DFT results

Crystal  Space group  Case  Functional  Result
Be<sub>2</sub>ZnCd<sub>2</sub>SSe<sub>4</sub>  Cm  P1 ordering, 50% unlike pairs  DFT-PBEsol  atomic volume 21 A^3/atom
TaCu<sub>3</sub>  Fm-3m  -  DFT-HSE06  density of states N(E) averaged over approximately E<sub>F</sub> ± 0.2 eV 0.251 states/eV per atom; Fermi velocity averaged over the Fermi surface 5.762 10⁵ m/s
Hf<sub>3</sub>Ir  Pm-3n  -  MACE-MPA-0 (machine-learned potential)  elastic stiffness constant C<sub>11</sub> 202.9 GPa; elastic stiffness constant C<sub>12</sub> 111.1 GPa; elastic stiffness constant C<sub>44</sub> -57.57 GPa
MnAs<sub>2</sub>O<sub>6</sub>  P-31m  magnetic ordering: UUD  DFT-PBEsol  largest local magnetic moment (spin contribution) 4.482 Bohr magnetons; energy relative to the ferromagnetically initialized state -13.22 meV per Mn atom
Cu2B2S2TeSe  C2  -  DFT-HSE06  theoretical band gap E<sub>g</sub> 2.2 eV
NiVO<sub>4</sub>  P2/c  -1.5% strain applied along the [010] axis  DFT-PBEsol  atomic volume 9 A^3/atom
NaCl<sub>3</sub>  R-3m  -  DFT-HSE06  theoretical minimum direct band gap 3.840 eV
CaMg<sub>3</sub>La<sub>2</sub>Pt<sub>4</sub>  C222  -  DFT (LDA)  density of states N(E) averaged over approximately E<sub>F</sub> ± 0.2 eV 0.510 states/eV per atom